First-principles data

When In (I4/mmm) is measured, the work function is 4.1 eV. At the DFT-r2SCAN level, a bcc indium(110) slab (7.9 Å thick film) shows an electron work function of 4.06 eV. At the PBE+D3(BJ) level, a free-standing 2D crystal of PtPdS4 [No. 10] (number of layers: 1) shows an ionization potential of 6.30 eV. According to DFT (LDA), the (010) surface of CrWB2 [Amm2] (7.6 Å film) (remark: doubtful) has a ⟨dNN⟩ of 1.973 Å, a slab thickness between the outermost nuclei of 6.012 Å and a minimum distance between any two atoms of 1.724 Å. According to DFT-r2SCAN, CSi5 [No. 12] has an electronic density of states near the Fermi level (within about 0.4 eV) of 0.049 states/eV per atom. At the MACE-MPA-0 (machine-learned potential) level, a Fe4Co(001) slab [No. 139] (21.1 Å thick film) shows a surface energy per unit area of 2.69 J/m^2. At the SCAN level, C2Si [No. 156] (remark: doubtful: it includes the strain energy of another functional's geometry) shows a ΔHf of 0.23 eV atom⁻¹. At the WC level, Pb6TeS2Se3 [Cm] (remark: doubtful: it includes the strain energy of another functional's geometry) shows a ΔHf of -0.44 eV atom⁻¹. According to DFT-PBE, the (001) face of Au (gold) [No. 139] (5.7 Å thick film) (remark: doubtful) has an electronic density of states near the Fermi level (within about 0.2 eV) of 0.310 states/eV per atom.